Computed values

crystal & space group & functional & remark & dilute-limit residual resistivity increase per at.% of excess Nb, off-stoichiometry accommodated by vacancies on the Si sublattice [μΩ·cm] \\
\hline
hexagonal niobium silicide NbSi2 & P6222 & RPBE + defect scattering theory & not checked against measurements; this defect holds the excess only below a site fraction of about 3e-13 at 400 °C & 151 \\